{"compound": "aqueous-phase scission of the germanium–silicon bond in GeH2(SiH3)-SiH3 (a molecular model for SiGe) by the OH⁻ ion", "system": "3 further explicit waters, etchant at 1 mol/L, direct path with no adduct", "method": "PBE0-D3(BJ)/SMD//B3LYP-D4", "remark": "this method missed its lab check", "Gibbs energy of the reactant complex relative to the separated reactants (25 °C) [kJ/mol]": 33.8, "Gibbs energy of the intermediate relative to the separated reactants (with the bond broken and a new group on the center, 25 °C) [kJ/mol]": 110.9, "Gibbs energy of the second transition state relative to the separated reactants (H transfer, 25 °C) [kJ/mol]": 118.0, "Gibbs energy of the product complex relative to the separated reactants (25 °C) [kJ/mol]": 41.0}
{"compound": "H3PO4-mediated hydrolytic cleavage of the silicon–hydrogen bond of Si(SiH3)3-H (a molecular model of silicon) in water", "system": "3 further explicit waters, etchant at 1 mol/L, direct path with no adduct", "method": "ωB97M-V/C-PCM//B3LYP-D4", "remark": "this method missed its lab check", "Gibbs energy of the reactant complex relative to the separated reactants (25 °C) [kJ/mol]": 35.0, "Gibbs energy of the transition state relative to the separated reactants (Si-O forms, Si-H breaks and 4 H transfers, 25 °C) [kJ/mol]": 157.5, "Gibbs energy of the product complex relative to the separated reactants (25 °C) [kJ/mol]": -10.0}
{"compound": "HF2⁻-mediated In–O bond breaking with NH4⁺ participation in the In2O3 model compound In(OH)2(H2O)-OIn(OH)2(H2O) in water", "system": "3 further explicit waters, etchant at 1 mol/L, its parts already together, a path on which the metal first binds the new group", "method": "ωB97M-V/C-PCM//B3LYP-D4", "remark": "this method missed its lab check; includes the metal's uptake of water; the metal may hold too few waters; forms with a further bridge, which can be much lower, were left out", "Gibbs energy of the reactant complex relative to the separated reactants (25 °C) [kJ/mol]": -65.0, "Gibbs energy of the first transition state relative to the separated reactants (In-F forms, 25 °C) [kJ/mol]": -69.8, "Gibbs energy of the intermediate relative to the separated reactants (with the bond whole and a new group other than water on the metal, 25 °C) [kJ/mol]": -102.6, "Gibbs energy of the product complex relative to the separated reactants (25 °C) [kJ/mol]": -50.5}
{"compound": "F⁻-induced rupture of the Si–Si bond in the model silicon cluster Si(SiH3)(OH)2-SiH3 in water with NH4⁺ present", "system": "3 further explicit waters, etchant at 1 mol/L, its parts already together, associative path", "method": "ωB97M-V/C-PCM//B3LYP-D4", "remark": "this method missed its lab check", "Gibbs energy of the reactant complex relative to the separated reactants (25 °C) [kJ/mol]": 10.8, "Gibbs energy of the first transition state relative to the separated reactants (Si-F forms, 25 °C) [kJ/mol]": 36.7, "Gibbs energy of the first intermediate relative to the separated reactants (adduct, 25 °C) [kJ/mol]": 21.8, "Gibbs energy of the second transition state relative to the separated reactants (Si-Si breaks, 25 °C) [kJ/mol]": 37.9, "Gibbs energy of the second intermediate relative to the separated reactants (with the bond broken and a new group on the center, 25 °C) [kJ/mol]": 22.8, "Gibbs energy of the third transition state relative to the separated reactants (H transfer, 25 °C) [kJ/mol]": 27.8}
{"compound": "attack of H3PO4(aq) that breaks the Si–N bond of Si(NHSiH3)(NH2)2-NHSiH3 (a cluster representing silicon nitride)", "system": "3 further explicit waters, etchant at 1 mol/L, associative path", "method": "r2SCAN-D4/SMD//B3LYP-D4", "remark": "this method missed its lab check", "Gibbs energy of the reactant complex relative to the separated reactants (25 °C) [kJ/mol]": -14.0, "Gibbs energy of the first transition state relative to the separated reactants (Si-O forms, 25 °C) [kJ/mol]": 5.3, "Gibbs energy of the first intermediate relative to the separated reactants (adduct, 25 °C) [kJ/mol]": -35.1, "Gibbs energy of the second transition state relative to the separated reactants (2 H transfers, 25 °C) [kJ/mol]": -20.7, "Gibbs energy of the second intermediate relative to the separated reactants (adduct, 25 °C) [kJ/mol]": -39.8, "Gibbs energy of the third transition state relative to the separated reactants (Si-N breaks, 25 °C) [kJ/mol]": -26.3}
{"compound": "the aqueous oxidation of the Si-Si bond of SiH-Si across the dimer of a nine-atom cage cut from Si(100) and capped with H (a cluster model of silicon) by HO2⁻", "system": "3 further explicit waters, etchant at 1 mol/L, multistep oxidation", "method": "LC-ωPBE-D3(BJ)/SMD//B3LYP-D4", "remark": "this method missed its lab check", "Gibbs energy of the reactant complex relative to the separated reactants (25 °C) [kJ/mol]": 20.6, "Gibbs energy of the first transition state relative to the separated reactants (Si-O forms, 25 °C) [kJ/mol]": 38.3, "Gibbs energy of the intermediate relative to the separated reactants (with the bond whole, 25 °C) [kJ/mol]": 31.6, "Gibbs energy of the second transition state relative to the separated reactants (Si-O forms, Si-Si breaks and O-O breaks, 25 °C) [kJ/mol]": 69.0, "Gibbs energy of the product complex relative to the separated reactants (25 °C) [kJ/mol]": -470.6}
{"compound": "H3PO4 attack on cluster-modeled low-k organosilicate (Si(OSiH3)(CH3)2-OSiH3) in water with Si-O bond rupture", "system": "3 further explicit waters, etchant at 1 mol/L, direct path with no adduct", "method": "ωB97M-V/SMD//B3LYP-D4", "remark": "this method missed its lab check", "Gibbs energy of the reactant complex relative to the separated reactants (25 °C) [kJ/mol]": 30.4, "Gibbs energy of the transition state relative to the separated reactants (Si-O forms, Si-O breaks and 4 H transfers, 25 °C) [kJ/mol]": 94.0, "Gibbs energy of the product complex relative to the separated reactants (25 °C) [kJ/mol]": 21.4}
{"compound": "the aqueous cleavage of the Ge-Si bond of GeF3-SiH3 (a cluster model of SiGe) by OH⁻", "system": "3 further explicit waters, etchant at 1 mol/L, associative path", "method": "ωB97M-V/C-PCM//B3LYP-D4", "remark": "this method missed its lab check", "Gibbs energy of the reactant complex relative to the separated reactants (25 °C) [kJ/mol]": 41.3, "Gibbs energy of the intermediate relative to the separated reactants (adduct, 25 °C) [kJ/mol]": -77.7, "Gibbs energy of the second transition state relative to the separated reactants (Ge-O forms, Ge-Si breaks and H transfer, 25 °C) [kJ/mol]": 70.8, "Gibbs energy of the product complex relative to the separated reactants (25 °C) [kJ/mol]": -107.0}
{"compound": "Ge–Si oxidation reaction between HO2⁻ and the GeF3–SiH3 molecular cluster model of SiGe in aqueous solution", "system": "3 further explicit waters, etchant at 1 mol/L, multistep oxidation", "method": "r2SCAN-D4/SMD//B3LYP-D4", "remark": "this method missed its lab check", "Gibbs energy of the reactant complex relative to the separated reactants (25 °C) [kJ/mol]": 22.7, "Gibbs energy of the intermediate relative to the separated reactants (with the bond broken and nothing in its place, 25 °C) [kJ/mol]": -127.7, "Gibbs energy of the second transition state relative to the separated reactants (Ge-O forms and O-O breaks, 25 °C) [kJ/mol]": -105.0, "Gibbs energy of the product complex relative to the separated reactants (25 °C) [kJ/mol]": -517.4}
{"compound": "aqueous-phase scission of the silicon–germanium bond in SiH2(GeH3)-GeH3 (a molecular model for SiGe) by the OH⁻ ion", "system": "3 further explicit waters, etchant at 1 mol/L, associative path", "method": "r2SCAN-D4/SMD//B3LYP-D4", "remark": "this method missed its lab check", "Gibbs energy of the reactant complex relative to the separated reactants (25 °C) [kJ/mol]": 28.8, "Gibbs energy of the first transition state relative to the separated reactants (Si-O forms, 25 °C) [kJ/mol]": 51.5, "Gibbs energy of the first intermediate relative to the separated reactants (adduct, 25 °C) [kJ/mol]": 25.9, "Gibbs energy of the second intermediate relative to the separated reactants (with the bond broken and a new group on the center, 25 °C) [kJ/mol]": 18.3, "Gibbs energy of the third transition state relative to the separated reactants (H transfer, 25 °C) [kJ/mol]": 13.7, "Gibbs energy of the product complex relative to the separated reactants (25 °C) [kJ/mol]": -54.1}
{"compound": "attack of HF(aq) that breaks the Si–N bond of Si(NH2)3-NHSi(NH2)3 (a cluster representing silicon nitride)", "system": "3 further explicit waters, etchant at 1 mol/L, associative path", "method": "PBE0-D3(BJ)/SMD//B3LYP-D4", "remark": "this method missed its lab check", "Gibbs energy of the reactant complex relative to the separated reactants (25 °C) [kJ/mol]": -22.0, "Gibbs energy of the first transition state relative to the separated reactants (Si-F forms, 25 °C) [kJ/mol]": 14.1, "Gibbs energy of the first intermediate relative to the separated reactants (adduct, 25 °C) [kJ/mol]": -52.5, "Gibbs energy of the second intermediate relative to the separated reactants (adduct, 25 °C) [kJ/mol]": -10.6, "Gibbs energy of the third transition state relative to the separated reactants (H transfer, 25 °C) [kJ/mol]": -1.8, "Gibbs energy of the third intermediate relative to the separated reactants (adduct, 25 °C) [kJ/mol]": -29.1}
{"compound": "aqueous cleavage of the Zn-O bond of Zn(OH)(H2O)2-OIn(OH)2(H2O) (a cluster model of an oxide of In, Ga, Zn or Sn, such as IGZO or ITO) by HF with H3O⁺", "system": "3 further explicit waters, etchant at 1 mol/L, its parts already together, a path on which the metal first binds the new group", "method": "LC-ωPBE-D3(BJ)/SMD//B3LYP-D4", "remark": "this method missed its lab check; includes the metal's uptake of water; the metal may hold too few waters; forms with a further bridge, which can be much lower, were left out", "Gibbs energy of the reactant complex relative to the separated reactants (25 °C) [kJ/mol]": -83.8, "Gibbs energy of the first transition state relative to the separated reactants (Zn-F forms, 25 °C) [kJ/mol]": -66.2, "Gibbs energy of the intermediate relative to the separated reactants (with the bond whole and a new group other than water on the metal, 25 °C) [kJ/mol]": -95.7, "Gibbs energy of the second transition state relative to the separated reactants (Zn-O breaks, 25 °C) [kJ/mol]": -52.4, "Gibbs energy of the product complex relative to the separated reactants (25 °C) [kJ/mol]": -72.1}